Calculated properties

Within transition-state theory on HSE06-D3(BJ)//r²SCAN+rVV10, HfCl4 adsorbed on a full inhibitor layer of 1,3-dimethylimidazol-2-ylidene (bound by IMe + H* → C5H9N2*; 0.7 per nm²) on amorphous SiO2 with 4.1 OH per nm² (1.45 nm² cell, gas at 10 Pa) (remark: not checked against measurements; one patch of a glass that a learned potential made; the slab has a lower form; with estimated vibrations) is found to have a log10 θ_eq of the intact molecule at 250 °C, neglecting reactions of 0.0.

Within transition-state theory on r²SCAN+rVV10, thiophene adsorbed on bare Ru(0001) (1.01 nm² cell, gas at 10 Pa) is found to have a log10 θ_eq of the intact molecule at 250 °C, neglecting reactions of 0.0.

Within transition-state theory on r²SCAN+rVV10, tetrakis(dimethylamido)hafnium adsorbed on amorphous Si3N4 with 4.3 NH2 and 4.3 NH per nm² (1.16 nm² cell, gas at 10 Pa) (remark: not checked against measurements; one patch of a glass that a learned potential made; the adsorbed molecule has a nearly broken bond; the slab has a lower form) is found to have a log10 θ_eq of the intact molecule at 250 °C, neglecting reactions of -8.9.